DFT results

crystal, space group, method, remark, formation energy [eV per atom]
LaRuSi3, I4mm, LDA, doubtful: it includes the strain energy of another functional's geometry, -0.74
Br6 Mg1 Rb1 Sc1, "P312, No. 149", MACE-MPA-0 (machine-learned potential), -, -1.85
Al4 Co1 Rh2, "R-3m, No. 166", HSE, -, -0.84
Pd2 V1 Zn1, "P4/mmm, No. 123", GGA-PBEsol, -, -0.39
Cl2 Se2 Zr1, "C2/m, No. 12", LDA, doubtful: it includes the strain energy of another functional's geometry, -1.47
Fe1 Nb1 O4, "Pnc2, No. 30", TPSS, not the ground state; doubtful: it includes the strain energy of another functional's geometry, -2.03
F1 La1 S1, "R-3m, No. 166", AM05, doubtful: it includes the strain energy of another functional's geometry, -3.04
Cl2 F4 Sr1 Zn2, "Cm, No. 8", SevenNet-0+D3(BJ) (machine-learned potential), -, -2.43